| Compound | System | Theory | Charge-state +1 formation energy (EF at the VB maximum) [eV] | Charge-state 0 formation energy (EF at the VB maximum) [eV] | Charge-state -1 formation energy (EF at the VB maximum) [eV] | Charge-state -2 formation energy (EF at the VB maximum) [eV] | Charge-state -3 formation energy (EF at the VB maximum) [eV] |
|---|---|---|---|---|---|---|---|
| corundum (alumina) | Hf incorporated on the Al sublattice (HfAl), under the most favorable growth conditions for the defect | r2SCAN with HSE06 band edges | -2.85 | 3.97 | 11.58 | 19.64 | 27.79 |